Simulation summary

Task: estimate the r²SCAN result for CuInHfS3 in Cmcm, no. 63.
Answer: net spin moment 0.00 μ_B/atom

Task: estimate the r²SCAN result for Nb12WC13 in R-3.
Answer: bulk modulus K 316 GPa

Q: What does r²SCAN give for KMo6S8 in R-3, no. 148?
A: The theoretical density is 4.89 g/cm3, the signed distance to the hull of all other phases (positive above) is 29 meV atom⁻¹, the E_coh is 4.79 eV per atom and the electronic DOS g(E_F) is 0.52 per eV per atom.

Q: What does r²SCAN give for Ba2ZrNbO6 in R-3, no. 148?
A: The theoretical density is 6.07 g/cm3, the signed distance to the hull of all other phases (positive above) is 98 meV atom⁻¹ and the E_coh is 6.58 eV per atom.

Task: estimate the r²SCAN result for Zr3TeO8 in P21/c, no. 14.
Answer: theoretical density 5.80 g/cm3, signed distance to the hull of all other phases (positive above) 26 meV atom⁻¹ and E_coh 6.56 eV per atom

Q: What does r2SCAN+U+rVV10 give for rhombohedral CrCl3?
A: The area-normalized exfoliation energy is 12.9 meV Å⁻².

Task: estimate the r2SCAN+rVV10 result for the (10-12) surface of LiTaTe2 in P63/mmc, no. 194.
Answer: surface formation energy 0.64 J/m²

Q: What does RPBE give for the (001) surface of Lu2Hf2ZrC2N3 in I4/mmm (slab: large)?
A: The CO adsorption energy (RPBE) is -0.43 eV.

Task: estimate the r²SCAN result for Al2SbO5F in Pnma.
Answer: calculated energy band gap 3.41 eV

Task: estimate the r²SCAN result for Ba3VO5 in P4/mmm, no. 123.
Answer: theoretical density 6.07 g/cm3, signed distance to the hull of all other phases (positive above) 39 meV atom⁻¹ and E_coh 5.69 eV per atom

Q: What does r²SCAN give for the (010) surface of BaSr3Be4F16 in P1?
A: The surface formation energy is 0.40 J/m².

Task: estimate the r2SCAN+rVV10 result for NiGa2S4 in P-3m1, no. 164.
Answer: V/N 19.4 Å^3/atom

Q: What does r²SCAN give for Rb3Ti8N12 in P-3m1?
A: The formation enthalpy is -1.37 eV per atom.

Task: estimate the r²SCAN result for the (201) surface of CuAsTe in Pnma, no. 62.
Answer: surface formation energy 0.43 J/m²

Q: What does r2SCAN+rVV10 give for CsZr4N5 in R-3m, no. 166?
A: The shear elastic modulus is 95 GPa and the Young's modulus of elasticity is 239 GPa.

Task: estimate the r²SCAN result for monoclinic Ba2BiTaO6.
Answer: formation enthalpy -2.77 eV per atom

Q: What does r2SCAN, against HSE06's band edges give for a germanium atom occupying an arsenic lattice site (GeAs) in CsAsSe2 in C2/c, no. 15?
A: The energy of the defect's acceptor level (E_VBM = 0) is 1.39 eV and the depth of the deepest CTL from the closest band edge is 1.16 eV.

Task: estimate the r²SCAN result for KLiBa2B12Se2 in C2221, no. 20.
Answer: calculated energy band gap 0.54 eV

Q: What does r²SCAN give for the (2-1-13) surface of NiHf6Te8 in R-3 (no spin)?
A: The work function is 4.12 eV.

Q: What does r2SCAN+rVV10 give for Ba5Ru2O9Cl2 in P63/mmc?
A: The theoretical density is 5.04 g/cm3, the signed distance to the hull of all other phases (positive above) is 14 meV atom⁻¹ and the E_coh is 5.39 eV per atom.

Q: What does r²SCAN give for Ge7Si9 in P1, no. 1?
A: The formation enthalpy is 0.01 eV per atom.

Q: What does r²SCAN give for Mg6Al2O9 in P-31m?
A: The V/N is 9.2 Å^3/atom.

Q: What does r2SCAN+rVV10 give for Mg5N2Te2 in Pbam, no. 55?
A: The net spin moment is 0.00 μ_B/atom.

Q: What does r²SCAN give for Ni9Al6Si10 in R-3m, no. 166?
A: The V/N is 13.1 Å^3/atom.